{"compound": "zinc-blende AlP", "space_group": "F-43m", "system": "Na(i)", "method": "hybrid DFT (HSE06)", "d_min(Na–Al), q = +1 [Å]": 2.56}